Q: What does LDA give for a B19 MgCd(110) slab (5.5 Å thick film) (remark: doubtful)?
A: The DOS within ~0.2 eV of EF is 0.405 states/eV per atom.

Task: estimate the MACE-MPA-0 (machine-learned potential) result for MoPb2 intermetallic (space group P6_222, hexagonal).
Answer: E_f 0.75 eV per atom